First-principles data

Q: What does r²SCAN+D3(BJ) give for ReMoS2Se2 [Pm]?
A: The density of states N(E) averaged over approximately E_F ± 0.2 eV is 0.485 states/eV per atom.

Q: What does r2SCAN give for the (110) surface of Co3CuAl2 [P4mm] (3.9 Å film)?
A: The density of states N(E) averaged over approximately E_F ± 0.2 eV is 0.487 states/eV per atom and the maximum spin magnetic moment on a single atom is 1.798 Bohr magnetons.

Task: estimate the PBEsol result for Ta2Co3Cu3 [Cm].
Answer: density of states N(E) averaged over approximately E_F ± 0.2 eV 0.483 states/eV per atom, Hill-averaged shear modulus G_H 89.07 GPa, VRH Young's modulus 236.5 GPa, VRH Poisson's ratio 0.328, isotropic aggregate V_P 5.295 km/s and isotropic aggregate V_S 2.680 km/s

Task: estimate the PBEsol result for CuHfP2 (copper hafnium phosphide) [P4/nmm].
Answer: density of states N(E) averaged over approximately E_F ± 0.2 eV 0.305 states/eV per atom, Hill-averaged shear modulus G_H 73.87 GPa, VRH Young's modulus 191.1 GPa, elastic modulus C11 249.8 GPa, elastic modulus C12 111.8 GPa and elastic modulus C13 108.4 GPa

Q: What does HSE06 give for the (110) surface of Ta3Mo2Fe [P4/mmm] (8.9 Å film)?
A: The density of states N(E) averaged over approximately E_F ± 0.2 eV is 0.556 states/eV per atom, the spin polarization P close to the Fermi level is 2.62 % and the maximum spin magnetic moment on a single atom is 2.546 Bohr magnetons.

Task: estimate the BLYP result for a (10-10) slab of Ba2YS3 (barium yttrium sulfide) (≈14-Å-thick layer with the outermost Ba substituted by Sr, indices in the ordered crystal's lattice basis).
Answer: density of states N(E) averaged over approximately E_F ± 0.2 eV 0.317 states/eV per atom

Task: estimate the HSE06 result for ScAuIn [P-6m2].
Answer: density of states N(E) averaged over approximately E_F ± 0.2 eV 0.572 states/eV per atom and mean magnitude of the group velocity on the Fermi surface 5.316 10⁵ m/s

Q: What does HISS give for a (11-20) slab of Ni-In compound Ni2In3 [P-3m1] (t_film = 4.4 Å) (remark: doubtful)?
A: The density of states N(E) averaged over approximately E_F ± 0.2 eV is 0.351 states/eV per atom.

Q: What does HSE06 give for the (10-10) surface of CaPd2Sn [P63/mmc] (11.8 Å film)?
A: The density of states N(E) averaged over approximately E_F ± 0.2 eV is 0.441 states/eV per atom.

Q: What does PBEsol give for the (110) surface of Sc2GaTe [Cmcm] (8.0 Å film)?
A: The density of states N(E) averaged over approximately E_F ± 0.2 eV is 0.983 states/eV per atom.

Q: What does HSE06 give for a (1 0 0) slab of SrRuAgP (strontium ruthenium silver phosphide) [P4/nmm] (t_film = 7.9 Å)?
A: The density of states N(E) averaged over approximately E_F ± 0.2 eV is 0.333 states/eV per atom.

Task: estimate the r2SCAN result for YNiZn3 [P21/m].
Answer: density of states N(E) averaged over approximately E_F ± 0.2 eV 0.596 states/eV per atom

Task: estimate the HSEsol result for a (110) film of Zr2TaFe (about 9 Å thick, with Mn for the outermost Fe).
Answer: density of states N(E) averaged over approximately E_F ± 0.2 eV 0.742 states/eV per atom

Q: What does HSE06 give for a (010) slab of W-Ga-Al compound W2Ga2Al7 (≈12-Å-thick layer with the outermost Ga substituted by In, indices in the ordered crystal's lattice basis)?
A: The density of states N(E) averaged over approximately E_F ± 0.2 eV is 0.363 states/eV per atom.

Task: estimate the PBEsol result for a (0 1 0) slab of Ti4Fe2As3 (titanium iron arsenide) [Amm2] (t_film = 16.6 Å).
Answer: density of states N(E) averaged over approximately E_F ± 0.2 eV 0.855 states/eV per atom, spin polarization P close to the Fermi level -22.40 % and maximum spin magnetic moment on a single atom 2.342 Bohr magnetons

Task: estimate the OFR2 result for BaZn2AlGe [I4mm].
Answer: density of states N(E) averaged over approximately E_F ± 0.2 eV 0.327 states/eV per atom

Task: estimate the PBEsol+SOC result for a (1 0 0) slab of Pu-Pd-In compound Pu2Pd2In [P4/mbm] (t_film = 7.4 Å) (remark: not the ground state).
Answer: density of states N(E) averaged over approximately E_F ± 0.2 eV 3.051 states/eV per atom, maximum spin magnetic moment on a single atom 5.060 Bohr magnetons and magnitude of the largest atomic orbital magnetic moment 2.726 Bohr magnetons

Task: estimate the HSE12s result for a (10-10) slab of La-Pd-Ni-Sn compound La3Pd2NiSn3 [P-62m] (t_film = 6.6 Å).
Answer: density of states N(E) averaged over approximately E_F ± 0.2 eV 0.654 states/eV per atom

Task: estimate the HSEsol result for a (1 0 0) slab of SrCuNiP2 (strontium copper nickel phosphide) [I-4m2] (t_film = 6.0 Å) (remark: doubtful).
Answer: density of states N(E) averaged over approximately E_F ± 0.2 eV 0.397 states/eV per atom

Task: estimate the PBEsol result for the (110) surface of TiMoSn [I4/mmm] (8.9 Å film).
Answer: density of states N(E) averaged over approximately E_F ± 0.2 eV 0.951 states/eV per atom

Q: What does PBEsol give for a (1 1 0) slab of Ti5Te4 (titanium telluride) [I4/m] (t_film = 21.4 Å)?
A: The density of states N(E) averaged over approximately E_F ± 0.2 eV is 0.729 states/eV per atom.

Task: estimate the HSE06 result for the (110) surface of Pd5Te [C2/m] (9.2 Å film).
Answer: density of states N(E) averaged over approximately E_F ± 0.2 eV 0.417 states/eV per atom

Task: estimate the HSE12 result for the (010) surface of HfZr2MoC4 [C2/m] (6.4 Å film).
Answer: density of states N(E) averaged over approximately E_F ± 0.2 eV 0.205 states/eV per atom

Task: estimate the r²SCAN+SOC result for a (1 0 0) slab of La-Nb-Al compound LaNb2Al4 [I4/mmm] (t_film = 7.0 Å).
Answer: density of states N(E) averaged over approximately E_F ± 0.2 eV 0.695 states/eV per atom